Computed values

With r²SCAN+rVV10, we obtain for the (100) SrZn₂Sn₂ surface (P2₁/m, monoclinic) (18.7 Å film) an E_vac − E_F of 3.67 eV.
Calculations on the (010) Y₃Ag₂Si₄ surface (C2/m, monoclinic) (8.4 Å film) with DFT-LDA yield an E_vac − E_F of 3.99 eV.
With HISS, we obtain for the (101) Ti₅AlPb₂ surface (I4/mcm, tetragonal) (6.9 Å film) an E_vac − E_F of 3.74 eV.
With r²SCAN, we obtain for the (001) TaNbN surface (P2₁/m, monoclinic) (10.8 Å film) an E_vac − E_F of 3.72 eV.